compound	symmetry	functional	result
GeHgTe	P3m1, No. 156	r²SCAN+rVV10, from the Fermi surface	average unscreened plasma frequency 3.60 eV
CdSc2Se4	Fd-3m	HSE	calculated smallest valence-to-conduction band separation at the same k-point 1.37 eV